Simulation summary

formula	system	theory	remark	activation barrier (largest rise from a minimum to a saddle) [eV]	transition-state energy (relative to the separated reactants) [eV]	reverse barrier (from an intermediate) [eV]
hydroxylated α-cristobalite SiO₂(101) with 4.9 single silanols per nm²	reaction O-H* + Co(MeCp)2 → O-Co(MeCp)* + MeCpH (first ligand exchange), 1.63 nm² supercell	HSE06-D3(BJ)//r2SCAN+rVV10 with a ωB97M-V cluster correction	r2SCAN+rVV10 missed its lab check on barriers; a spin crossing wasn't calculated	1.47	0.56	0.22